crystal; space group; method; result
SrAu6Ga4; P-6m2; r²SCAN; volume 19 Å³/atom
Cs2Pu2F7; Cmmm; r2SCAN+U; "field gradient Vzz (Cs) 13.1 ×10²¹ V/m²; field gradient's asymmetry (Cs) 0.88; quadrupole coupling size (Cs) 1.09 MHz; highest NQR line (Cs) 0.214 MHz"
NbPd2Pt5; I4/mmm; r²SCAN; "interband ε2 (3 eV) 19; interband ε2 (5 eV) 5.5"
SrMgCu; C2/m; r²SCAN; "colour CIELAB (L*) 84; colour CIELAB (a*) 3; colour CIELAB (b*) 5; colour CIELAB (C*) 6"